According to DFT (LDA), a 2D sheet of MoSSe (two layers, parallel, S over Mo) has a calculated smallest direct gap of 1.160 eV.

At the SevenNet-l3i5 (machine-learned potential) level, AlC2GaY6 (Fm-3m) (1 + 1 superlattice) shows a formation energy of -0.49 eV/atom.

At the DFT (LDA) level, MgS2Zn (P3m1) shows a volume of 20.5 Å³/atom.

At the PBE+D3(BJ) level, a sheet of TaSe2 (two layers, turned 180°, Se over Se) shows a work function of 5.39 eV.